At the r2SCAN+rVV10 level, TiCl$_4$ adsorbate on a substrate-free WSe$_2$ monolayer (adsorbed as the whole molecule, 0.66 per square nanometre) shows a shortest nonbonded distance from adsorbate Ti to surface Se of 3.97 Å and a largest change in Ti-Cl bond length on adsorption of 0.004 Å.